Q: What does DFT (LDA) give for HfSnS4 (P3m1, no. 156)?
A: The theoretical maximum bandgap in the neighbourhood of the Fermi energy is 0.879 eV and the theoretical energy separation between the highest filled and lowest empty states is 0.879 eV.

Task: estimate the DFT (LDA) result for a sheet of 3R-MoSe2 (R3m) (2 layers) (remark: doubtful).
Answer: average electron effective mass 0.71 m0

Q: What does DFT-PBEsol give for GeZnSnO4 (Imma, no. 74)?
A: The average electron effective mass is 0.97 m0.

Q: What does MACE-MPA-0+D3(BJ) (machine-learned potential) give for a neutral missing O atom (next to 2 Hf and 1 Sn) in HfSnO4 (Cmmm, no. 65) (relative to the pure elements, supercell of 24 atoms)?
A: The ΔEf is 5.2 eV.

Q: What does GFN1-xTB (tight binding) give for a B dopant on a C site in B1 carborundum (1/27 substitution)?
A: The DOS near EF (about ±0.4 eV) is 0.094 states/eV per atom.

Task: estimate the EAM (force field) result for Co2FeAl (Fm-3m, no. 225).
Answer: volume 12 Å³ per atom

Q: What does SevenNet-0 (machine-learned potential) give for Cs2LiAgCl4 (P4mm, no. 99)?
A: The highest Γ-point phonon frequency of the simulation cell is 341.5 1/cm.

Task: estimate the DFT-PBE result for a W dopant on a Zr site (next to 10 Si and 4 Zr) in HfZr3Si8 (C222, no. 21) (16.7% W doping).
Answer: DOS near EF (about ±0.4 eV) 0.295 states/eV per atom

Task: estimate the PET-MAD-S 1.6 (machine-learned potential) result for bcc elemental potassium (001) (10.4 Å slab).
Answer: E_surf 0.1 J/m²
In the lab, K (Im-3m) shows a mean surface energy of 0.12 J/m².

Task: estimate the TPSS result for CsNaPdI2Br4 (I-4m2, no. 119).
Answer: volume 35 Å³ per atom

Q: What does DFT-PBEsol give for an In dopant on a Si site (site 2 of 2) in PtNiSi2 (Pmn21, no. 31) (6.25% In doping)?
A: The DOS near EF (about ±0.4 eV) is 0.284 states/eV per atom.

Task: estimate the optB88-vdW result for a Pt dopant on an Ag site in MgAg (P4/mmm, no. 123) (+1.5% (001) epitaxial strain, dopant fraction 1/16) (remark: doubtful: it includes the strain energy of another functional's geometry).
Answer: energy of substitution -1.2 eV

Q: What does DFT-PBE give for H-LaBO3 (P21/m)?
A: The theoretical maximum bandgap in the neighbourhood of the Fermi energy is 4.097 eV and the theoretical energy separation between the highest filled and lowest empty states is 4.097 eV.

Q: What does DFT-PBE give for La4N2S3 (100) (Pnnm, no. 58) (6.8 Å slab) (remark: doubtful: the cells may differ in a second way, such as a distortion that only some of them made, so their differences needn't come from the stated change)?
A: The E_surf is 0.7 J/m².

Task: estimate the PET-OMat-S (machine-learned potential) result for Ta3NbW4 (Pmmm, no. 47).
Answer: S-wave velocity of the polycrystalline material 2.054 km s⁻¹ and Debye temperature derived from elastic moduli 267.2 K

Task: estimate the PET-OMat-S (machine-learned potential) result for K2MgCrF6 (I4/mmm, no. 139) (remark: doubtful: the cell and its end members may not have kept one structure).
Answer: ΔE_mix vs. C2/m KCrF3 and C2/m KMgF3 5.667 meV per atom

Q: What does HSE06@PBE give for NaAlAsI (110) (Fmmm, no. 69) (8.8 Å slab)?
A: The electron affinity χ is 3.5 eV.

Q: What does DFT-HSE06 give for P substituting for O in TeO2 (P43212) (1 in 16)?
A: The theoretical maximum bandgap in the neighbourhood of the Fermi energy is 1.061 eV, the theoretical energy separation between the highest filled and lowest empty states is 0.953 eV, the net spin magnetization integrated over the cell is 1 Bohr magnetons and the maximum atom-resolved spin moment is 0.345 Bohr magnetons.
Experimentally, undoped TeO2 (P41212) has an optical gap of 3.5 eV.

Q: What does DFT-r2SCAN give for an Al dopant on a Fe site in FeCo3Ni3Ge (P4mm, no. 99) (1/4 substitution)?
A: The DOS near EF (about ±0.4 eV) is 0.667 states/eV per atom, the spin polarization near the Fermi level is -55.08 %, the net spin magnetization integrated over the cell is 32.53 Bohr magnetons and the maximum atom-resolved spin moment is 3.024 Bohr magnetons.

Task: estimate the Stillinger-Weber (force field) result for Zn4Se3S (P-43m, no. 215).
Answer: volume 22 Å³ per atom

Q: What does GFN1-xTB (tight binding) give for SnSi (P63mc)?
A: The highest Γ-point phonon frequency of the simulation cell is 361.9 1/cm and the ΔE_mix vs. P63/mmc Si and P63/mmc Sn is 220.0 meV per atom.

Q: What does DFT-HSE06 give for a Ga dopant on a Ge site in GeSi9 (R3m, no. 160) (1/4 substitution)?
A: The theoretical energy separation between the highest filled and lowest empty states is 0.000 eV.

Q: What does CHGNet 0.3.0 (machine-learned potential) give for Ti4O5 (I4/m)?
A: The volume is 10 Å³ per atom.

Task: estimate the DFT-PBE result for zinc tin antimonide (110) (I-42d, no. 122) (4.5 Å slab).
Answer: electron affinity χ 4.3 eV

Task: estimate the DFT-PBEsol result for zinc telluride (P63mc, no. 186).
Answer: cell parameter a 4.288 Å and c-axis length 21.06 Å

Task: estimate the DFT-HSE06 result for KRbAu2 (110) (Fm-3m, no. 225) (14.5 Å slab).
Answer: theoretical min. direct gap 0.759 eV

Q: What does HSE06@PBE give for GeSi3 (100) (Pmn21, no. 31) (7.8 Å layer with hydrogen surface passivation)?
A: The IP is 5.0 eV.

Task: estimate the DFT-PBEsol result for anatase-type zirconium oxide (110) (7.0 Å slab) (remark: doubtful: it includes the strain energy of another functional's geometry).
Answer: E_surf 1.7 J/m²
As measured, ZrO2 (amorphous) has a mean surface energy of 0.7 J/m² (surface enthalpy, derived from experimental data).

Q: What does DFT-PBEsol give for a thin (110)-oriented layer of titanium(IV) oxide (ca. 10 Å thick, outermost oxygen exchanged for selenium)?
A: The WF is 5.5 eV.

Q: What does TPSS give for a neutral missing In atom (site 2 of 3) in InGaP2 (Pm, no. 6) (24-site supercell)?
A: The theoretical maximum bandgap in the neighbourhood of the Fermi energy is 0.798 eV and the theoretical energy separation between the highest filled and lowest empty states is 0.000 eV.
Experimentally, undoped InGaP2 (phase not stated) has a band gap of 1.8 eV.

Task: estimate the DFT-PBE result for a neutral missing O atom (next to 2 Sn) in Pb2SnTiO6 (Pm, no. 6) (30-site supercell).
Answer: theoretical maximum bandgap in the neighbourhood of the Fermi energy 1.172 eV and theoretical energy separation between the highest filled and lowest empty states 1.172 eV

Q: What does MACE-MPA-0+D3(BJ) (machine-learned potential) give for an As dopant on a Se site (next to 3 W) in WMo3S6Se2 (P3m1, no. 156) (1/6 substitution)?
A: The energy of substitution is 1.1 eV.